Simulation summary

| Formula | System | Functional | Remark | Result |
|---|---|---|---|---|
| Si–Si bond scission by aqueous HF₂⁻ in SiF₃-Si(SiH₃)(GeH₃)₂ (SiGe cluster model) | associative attack at 1 molar etchant, with 3 more water molecules included explicitly | r2SCAN-D4/SMD//B3LYP-D4 | this method missed its lab check; a lower path may exist | activation free energy at 25 °C (largest rise from the reactants or any earlier minimum) 29.3 kJ/mol; log10 k (Eyring, per bond, k in s⁻¹, 25 °C, 1 M etchant) 7.7 |
| aqueous cleavage of the Si-Br bond of Si(SiH3)3-Br (a cluster model of silicon after a halogen's etch) by water (helped by F⁻) | associative attack at 1 molar etchant, with 3 more water molecules included explicitly | PBE0-D3(BJ)/SMD//B3LYP-D4 | this method missed its lab check; rough, as its top isn't a saddle | activation free energy at 25 °C (largest rise from the reactants or any earlier minimum) 29.2 kJ/mol; log10 k (Eyring, per bond, k in s⁻¹, 25 °C, 1 M etchant) 7.7 |
| aqueous cleavage of the Ge-O bond of GeH2(GeH3)-OH (a cluster model of germanium) by water | associative route in pure H₂O, 3 explicit waters in addition to the reactants | LC-ωPBE-D3(BJ)/SMD//B3LYP-D4 | this method missed its lab check | activation free energy at 25 °C (largest rise from the reactants or any earlier minimum) 101.3 kJ/mol; log10 of the reaction rate per bond in 1/s from the Eyring equation for pure water at 25 °C -4.9 |
| W–O bond cleavage in WO₂(OH)-OWO₂OH (a cluster model of WO₃) by HF in aqueous solution | extra explicit waters: 6, etchant: 1 M, path: new group binds to the metal first | r2SCAN-D4/SMD//B3LYP-D4 | this method missed its lab check; the metal has fewer neighbors than in many solids, so may react far more easily than its film; the metal may hold too few waters; ωB97M-V's barriers on metals are below measured ones; forms with a further bridge, which can be much lower, were left out | activation free energy at 25 °C (largest rise from the reactants or any earlier minimum) 54.0 kJ/mol; log10 k (Eyring, per bond, k in s⁻¹, 25 °C, 1 M etchant) 3.3 |
| bond-cleaving attack of HF, accompanied by HCl, on the Si–N bond of the Si3N4 cluster model Si(NHSiH₃)₂(NH₂)-NHSiH₃ in water | 3 additional explicit water molecules, 1 M preassociated etchant, associative pathway | PBE0-D3(BJ)/SMD//B3LYP-D4 | this method missed its lab check; ωB97M-V's Si-N barriers are far below those from measured etch rates | activation free energy at 25 °C (largest rise from the reactants or any earlier minimum) 31.2 kJ/mol; lg(k/s⁻¹) per bond from Eyring theory at 25 °C and c(preassociated etchant) = 1 mol/L 7.3 |
| W–N bond scission by H₃PO₄(aq) in the WO₂(OH)-NHWO₂OH cluster model of an oxidized W nitride surface | +3 explicit H₂O, c(etchant) = 1 mol/L, metal first coordinates the entering group, alternative to the most favorable path found | ωB97M-V/C-PCM//B3LYP-D4 | this method missed its lab check; the metal has fewer neighbors than in many solids, so may react far more easily than its film; the metal may hold too few waters; ωB97M-V's barriers on metals are below measured ones; forms with a further bridge, which can be much lower, were left out | activation free energy at 25 °C (largest rise from the reactants or any earlier minimum) 51.5 kJ/mol |
| H₃O⁺-assisted hydrolysis of SiH₂(GeH₃)–OH (a cluster mimicking SiGe) at the Si–O bond in water | associative attack at 1 molar etchant, with 3 more water molecules included explicitly | PBE0-D3(BJ)/SMD//B3LYP-D4 | this method missed its lab check; probably too high, as the hydronium must stay beside the bond | activation free energy at 25 °C (largest rise from the reactants or any earlier minimum) 49.0 kJ/mol; log10 k (Eyring, per bond, k in s⁻¹, 25 °C, 1 M etchant) 4.2 |
| Si–O bond breaking by H2O in aqueous solution for Si(CH₂CH₂CF₃)(OH)₂–OSiH₃, a cluster model of a low-k dielectric film or silane monolayer | alt. to lowest path found, associative mechanism, pure H₂O, 3 additional explicit H₂O | LC-ωPBE-D3(BJ)/SMD//B3LYP-D4 | this method missed its lab check | activation free energy at 25 °C (largest rise from the reactants or any earlier minimum) 104.5 kJ/mol |
| the aqueous cleavage of the In-N bond of In(OH)2(H2O)-NHIn(OH)2(H2O) (a cluster model of InN) by acid hydrolysis with H3O⁺ | 3 further explicit waters, etchant at 1 mol/L, hydrolysis | ωB97M-V/SMD//B3LYP-D4 | this method missed its lab check; the metal has fewer neighbors than in many solids, so may react far more easily than its film; the metal may hold too few waters; ωB97M-V's barriers on metals are below measured ones; forms with a further bridge, which can be much lower, were left out | activation free energy at 25 °C (largest rise from the reactants or any earlier minimum) 78.3 kJ/mol; log10 k (Eyring, per bond, k in s⁻¹, 25 °C, 1 M etchant) -0.9 |
| NH₃-assisted hydrolysis of the Ge–Si bond in the SiGe cluster model GeH(OH)₂-SiH₃ in aqueous solution | associative attack at 1 molar etchant, with 3 more water molecules included explicitly | ωB97M-V/C-PCM//B3LYP-D4 | this method missed its lab check; ωB97M-V's barriers for Ge and SiGe are far above those from measured etch rates | activation free energy at 25 °C (largest rise from the reactants or any earlier minimum) 119.1 kJ/mol; log10 k (Eyring, per bond, k in s⁻¹, 25 °C, 1 M etchant) -8.1 |
| Ge–Si bond cleavage in Ge(SiH₃)(OH)₂-SiH₃ (a cluster model of SiGe) by HF in aqueous solution | 4 extra explicit H2O, [etchant] = 1 M, direct route, no adduct | ωB97M-V/SMD//B3LYP-D4 | this method missed its lab check; ωB97M-V's barriers for Ge and SiGe are far above those from measured etch rates | activation free energy at 25 °C (largest rise from the reactants or any earlier minimum) 147.1 kJ/mol; log10 k (Eyring, per bond, k in s⁻¹, 25 °C, 1 M etchant) -13.0; log10 of the dilute-limit bimolecular TST rate constant per bond in M⁻¹ s⁻¹ at 25 °C -13.0 |
| H₃O⁺-assisted hydrolysis of Si(OSiH₃)(OH)₂–OSiH₃ (a cluster mimicking SiO₂) at the Si–O bond in water | no additional explicit waters, 1 M etchant, associative pathway | LC-ωPBE-D3(BJ)/SMD//B3LYP-D4 | this method missed its lab check; with so few waters the barrier may be far off | activation free energy at 25 °C (largest rise from the reactants or any earlier minimum) 80.5 kJ/mol; log10 k (Eyring, per bond, k in s⁻¹, 25 °C, 1 M etchant) -1.3 |